DFT results

Within revPBE+D3, stannite Cu2CdSnSe4 (space group I-42m) is found to have a formation energy of -0.25 eV per atom.
Within rev-vdW-DF2, Rb2CO3 (space group P2_1/c) is found to have a formation energy of -1.86 eV per atom. As measured, Rb2CO3 (P21/c) has a formation enthalpy of -1136 kJ/mol (298 K).
L21 Ni2TaAl was studied in HSE06, corrected for spin-orbit coupling, where its formation energy equals -0.48 eV per atom.
Within PBE+D3, EuF3 (space group Pnma) is found to have a formation energy of -3.67 eV per atom. Experiment gives it a formation enthalpy of -1584.1 kJ/mol (orthorhombic, 298.15 K).
AuCu3-type LuPt3 was studied in r2SCAN+rVV10, where its formation energy equals -1.12 eV per atom.
HoIr (space group Pm-3m) was studied in LAK, where its formation energy equals -0.99 eV per atom. As measured, HoIr (Pm-3m) has a formation enthalpy of -161 kJ/mol (298 K, high temperature calorimetry).
YNiAl (space group P-62m) was studied in RPBE, where its formation energy equals -0.59 eV per atom.
Na2In2SiS6 (space group Cc) was studied in DFT (r2SCAN), where its formation energy equals -1.03 eV per atom.